First-principles data

compound  space group  case  theory  result
hexagonal close-packed Zr  -  -3.6% biaxial strain in the (0001) plane  r2SCAN  DOS near EF (about ±0.2 eV) 0.889 states/eV per atom; average electron speed at the Fermi level 3.610 10⁵ m/s; strain-induced change in total energy 32.97 meV/atom; average in-plane stress (tensile positive) -5.994 GPa
Mn2Ir4HgGe  R-3m  +3% biaxial strain in the (0001) plane, other dimensions held  PBE  mean nearest-neighbour distance 2.596 Å; minimum first-shell distance around Mn 2.629 Å; largest Mn–ligand distance in the first coordination shell 3.209 Å
BaSrTi2O6  Imm2  +2.4% uniaxial strain along [100]  PET-MAD-S 1.6 (machine-learned potential)  mean atomic volume 12.7 Å^3/atom
HfZr2GeO8  Cm  -  AM05  E_form -2.94 eV atom⁻¹